crystal; space group; system; method; remark; result; measured
rhombohedral Ta5W2C7; #166; -1% uniaxial deformation along [1-100]; PBE; -; cell volume per atom 11.0 Å³/atom; -
TiOsSb; P31m; -; MACE-MPA-0 (machine-learned potential); -; "shear modulus (VRH average) 37.83 GPa; Young's modulus (Voigt–Reuss–Hill average) 104.2 GPa; Voigt-Reuss-Hill Poisson ratio ν_VRH 0.378; longitudinal wave velocity of the polycrystalline aggregate 4.196 km s⁻¹; polycrystalline transverse sound velocity 1.861 km s⁻¹; θ_D from elastic constants 237.6 K"; -
wurtzite AlAs; #186; -1.2% uniaxial deformation along [11-20]; PET-MAD-S 1.6 (machine-learned potential); -; "E(ε) − E(0) 1.105 meV atom⁻¹; applied uniaxial stress (σ > 0 for tension) -1.319 GPa"; -
rhombohedral Na2SbNbO6; #148; -; SevenNet-l3i5+D3(BJ) (machine-learned potential); -; formation energy -2.07 eV/atom; -
orthorhombic ordered Hf0.25Zr0.25Ti0.5Se2; #25; +3.6% [100]/[010] shear strain; HSEsol; -; calculated lowest direct bandgap 0.644 eV; -
tetragonal InSbSe2; #140; -; PET-OMAD-S (machine-learned potential); without LO-TO splitting; maximum zone-center phonon frequency (no LO-TO splitting) 158 cm^-1; -
hexagonal VReSe4; #187; -; PBE+D3(BJ); -; "density of states N(E) averaged over approximately E_F ± 0.2 eV 0.770 states/eV per atom; spin polarization ratio near the Fermi energy -4.28 %; highest spin moment of any atom 0.464 μB"; -
ZnGeN2; R3m; -; PET-OMAD-S (machine-learned potential); -; formation energy -0.16 eV/atom; -
tetragonal MgMnS2; #115; -; PET-OMat-S (machine-learned potential); -; bulk modulus K 58 GPa; -
W3MoTe8; Pmm2; -; MACE-MPA-0+D3(BJ) (machine-learned potential); without LO-TO splitting; maximum zone-center phonon frequency (no LO-TO splitting) 250 cm^-1; -
tetragonal Pt4AgCuIn2; #123; -1.5% uniaxial deformation along [110]; PBEsol; -; density of states N(E) averaged over approximately E_F ± 0.2 eV 0.241 states/eV per atom; -
Ag2CuSn; P3m1; -; PBEsol; -; cell volume per atom 17.6 Å³/atom; -
PtAg; P-6m2; +1.5% uniaxial strain along [0001]; EAM (force field); -; cell volume per atom 15.6 Å³/atom; -
TiCoNiSi6; P3m1; -1% uniaxial strain along [1-100]; PBEsol; -; cell volume per atom 13.8 Å³/atom; -
InGa7Se4S4; Cm; +2% uniaxial strain along [010]; PBE+D3; -; cell volume per atom 24.7 Å³/atom; -
tetragonal ordered Hf0.25Zr0.5Ti0.25O2; #121; (110)-plane biaxial strain: -1%; PBEsol; -; ε_⊥ (normal to the (110) plane) 1.377 %; -
orthorhombic Ag5AuIn2; #21; -0.8% uniaxial deformation along [010]; PBEsol; -; cell volume per atom 17.7 Å³/atom; -
NiAs-type TiS; -; -; LDA; -; lowest zone-centre optic mode frequency (negative when imaginary) 263.5 cm^-1; -
orthorhombic Ge2CTe6; #21; -; PBE; doubtful; density of states N(E) averaged over approximately E_F ± 0.2 eV 0.230 states/eV per atom; -
rhombohedral Lu2FeAl3; #166; -; LDA (VWN); -; "density of states N(E) averaged over approximately E_F ± 0.2 eV 0.843 states/eV per atom; spin polarization ratio near the Fermi energy -22.91 %; highest spin moment of any atom 1.814 μB"; -
hexagonal NbSiC2; #186; -0.8% uniaxial deformation along [11-20]; PBE; -; "lattice parameter along the a axis 3.221 Å; cell length c 11.08 Å; ρ_calc 4.862 g cm⁻³; average nearest-neighbor distance 1.962 Å; shortest center-to-vertex distance in the Si coordination polyhedron 1.921 Å; largest Si–ligand distance in the first coordination shell 1.958 Å"; -
cubic Na2AgScF6; #225; -; r2SCANh; -; calculated lowest direct bandgap 3.525 eV; -
orthorhombic WO2Cl2; #26; [100] axis strained by -3%, remaining dimensions unchanged; PBEsol; doubtful; orientationally averaged effective hole mass (harmonic average) 1.561 m₀; -
orthorhombic ordered WSe1.5Te0.5; #44; Imm2-type order, 36% pairs of dissimilar atoms; HSEsol; -; calculated lowest direct bandgap 1.293 eV; -
hexagonal BaHfNi4Al6; #191; -1% uniaxial deformation along [1-100]; PBEsol; -; cell volume per atom 15.9 Å³/atom; -
orthorhombic PbTiO2S; #38; at 12 GPa; LDA; doubtful: the gap is so narrow that the bands may be crossed or inverted; calculated energy gap 0.12 eV; -
rhombohedral ordered Al0.25In0.75Sb0.25As0.75; #160; -; MACE-MPA-0 (machine-learned potential); -; formation energy -0.24 eV/atom; -
tetragonal B3P2As; #119; -0.5% uniaxial deformation along [100]; LDA; -; "orientationally averaged effective hole mass (harmonic average) 0.265 m₀; E(ε) − E(0) 0.364 meV atom⁻¹; applied uniaxial stress (σ > 0 for tension) -1.866 GPa"; -
Zr3CoAl2B; Fd-3m; -; PBE; -; cell volume per atom 16.6 Å³/atom; -
monoclinic ordered In0.25Ga0.25Al0.5P; #6; +2.25% [001]/[100] shear strain; GFN1-xTB (tight binding); -; "E(ε) − E(0) 1.007 meV atom⁻¹; shearing stress 0.630 GPa"; -
tetragonal GeBi2Te4; #119; -; PBEsol; -; formation energy -0.08 eV/atom; GeBi2Te4 (R-3m): formation enthalpy = -149.8 kJ/mol (298 K, EMF)
hexagonal IrRhCu6; #187; -; PBEsol; -; cell volume per atom 12.0 Å³/atom; -